First-principles data

reaction Si2Cl6* → 2 SiCl3* on Si-terminated CoSi2(111) precovered with 0.7 iPr-dad per nm², 1.49 nm² cell, iPr-dad: 1,4-diisopropyl-1,4-diazabutadiene / harmonic transition-state theory on RPBE//rev-vdW-DF2 (remark: only an estimate, as no saddle converged; may be too fast, as any rise to the separated fragments isn't counted; the reactant is unbound in this method, so this means little) / log10 k_fwd (s⁻¹) at 200 °C: -12.5 / log10 k_fwd (s⁻¹) at 300 °C: -8.2 / log10 k_fwd (s⁻¹) at 400 °C: -5.1
GaP (F-43m) with Ge on 6.25% of the P sites (1.5×10²¹ cm⁻³), periodic array of neutral dopants, at the undoped r2SCAN lattice, no spin-orbit coupling / HSE06 on r2SCAN geometries (remark: not checked against measurements) / L-valley energy relative to the conduction band minimum in the undoped host: 0.238 eV / L-valley energy shift with respect to the CB edge due to doping: 0.018 eV / Γ-valley energy relative to the conduction band minimum in the undoped host: 0.505 eV / Gamma-valley energy shift with respect to the CB edge due to doping: 0.091 eV
perovskite-type SrZrO₃ co-doped on the Sr sublattice with 1 Bi and 1 Li per 8 formula units, minimum-energy configuration among those sampled, fully optimized, Pm symmetry, a ≤ b ≤ c in pseudocubic notation, monodomain, clamped-cell response at 0 K / r2SCAN+rVV10 with PBEsol's Born charges and ε∞ (remark: this method missed its lab check; another form of the cell is lower in this method; the cell is polar, so this may be a frozen ferroelectric's response) / average static dielectric constant: 39.0 / static dielectric constant ε0 in the a direction: 34.4 / static relative permittivity along the b axis: 37.6 / static permittivity εc: 45.0
alpha-Al2O3 [R-3c], C on O's site next to Hf on Al's site, in its lowest form at each charge / r2SCAN (remark: the supercell may bias an open shell's anisotropy; not checked against measurements) / biaxial strain coefficient of the formation energy, (001) plane, tensile strain positive, charge state q = 0: -411 meV/% / dE_f/dε for uniaxial stress ∥ [100] (ε > 0 in tension, q = 0, min. over orientations): -145 meV/% / highest slope of formation energy vs. tensile strain among defect orientations, uniaxial stress along [100], charge 0: -145 meV/%
six-coordinate site of α-AlF₃(01-12), reaction Al* + 3 F* + en(g) → Al vacancy + AlF3(en)(g) (en = ethylenediamine) at a top Al atom (originally bonded to 6 F), simulation cell with a 1.92 nm² cross-section parallel to the surface / HSE06-D3(BJ)//r2SCAN+rVV10 (remark: not checked against measurements) / ΔE_rxn per atom removed (overall reaction): 3.21 eV
the sublimation Ga2(C4H7O3)2(Me)4(s) → Ga2(C4H7O3)2(Me)4(g) (C4H7O3 has SMILES COC(=O)C(C)[O-]), molecular crystal, space group P21, 2 formula units per primitive cell / r2SCAN+rVV10//rev-vdW-DF2 (remark: the same calculation in rev-vdW-DF2 missed its lab check on differences between like compounds) / static energy of sublimation ΔE_sub, phonons and molecular vibrations excluded: 127.1 kJ/mol / enthalpy of sublimation at 298 K: 122.4 kJ/mol
amorphous SiO₂ with a surface OH density of 4.1 nm⁻², band of the torsion of OH bonded to Si (one mode per cell) at the reacting site before the step O-H* + O-MoOCl3* → (O)2MoOCl2* + HCl (earlier: MoOCl4 binds at O-H and loses Cl as HCl), cell covering 1.5 square nanometres / rev-vdW-DF2 (remark: such values missed their lab check in r2SCAN+rVV10; one small patch, and a learned potential made the glass; less sure, as it couples to atoms that were held) / harmonic frequency: 542 cm-1
V_O + H near the interface of a-HfO₂ on a-SiO₂ (model 2), distance from interface 1 into the amorphous HfO₂: 1.0 Å / HSE06 (remark: one site in one model; a lower structure may be missing; the passivant doesn't stay bonded at the defect; a nearby site is lower; a lower state of another sort isn't counted; its depth differs with its charge; not checked against measurements) / reaction energy of passivation with H₂ as the atomic reservoir, EF at midgap of amorphous HfO₂ (negative if exothermic): -0.57 eV
the gas-phase dissociative ionization e⁻ + Fe(OAc)3 → Fe(OAc)2⁺ + OAc + 2 e⁻ / PBE0-D3(BJ)//ωB97X-D3(BJ) (remark: not checked against measurements) / Eth (thermochemical, 0 K): 10.75 eV
VN [P-6m2], In diffusing by the vacancy mechanism, substituting for V, as a complex with a vacant V site / optB86b-vdW on r2SCAN geometries (remark: not checked against measurements; a structure wasn't relaxed in its final electronic state) / solute–vacancy binding energy (positive = attractive): 0.70 eV
GaN, pair made of Mn incorporated on the Ga sublattice and B incorporated on the Ga sublattice, charge 0, spin 2, about C1 symmetry, nucleus: Ga with 4 N at 1.95 to 1.96 Å, 3.18 Å from the atom with the most spin / PBEsol on HSE06 geometries (remark: the sign means little, as η is near 1) / e²qQ/h for ⁶⁹Ga: 2.06 MHz
hafnium segregated at the Mo(110)∥TiN(001) coincidence interface, area per solute 0.84 nm², supercell with 12:10 surface cells, rotation angle 26.2°, in-plane strains in TiN of -1.9% and -4.1% / RPBE (remark: the same calculation in r2SCAN missed its lab check; an idealized interface, with no sites tried inside the TiN; the fracture surfaces are metastable) / solute-induced change in the work of separation per solute atom in the Rice-Wang model, solute on the Mo side after fracture (negative = embrittling): -0.29 eV